Simulation summary

Task: estimate the HSE06 result for interstitial O atom in the vicinity of the a-HfO2/a-SiO2 interface (2.2 Å into the amorphous SiO2 from interface 2, bonded to 1 O + 1 Si at charge 0, bonded to 1 Hf + 1 Si at charge -2) (remark: one site in one model; a metastable level; includes a wider rearrangement of the stack; the defect moves or rebonds away from this site; not converged with the cell's size; this method missed its lab check; includes rebonding).
Answer: vertical defect level above the valence band edge of amorphous HfO2, charge state -1 to -2 3.37 eV, structural relaxation energy after vertical charging, q = -1 to q = -2 2.28 eV and mass-weighted distortion ΔQ (-1/-2) 29.6 amu^½ Å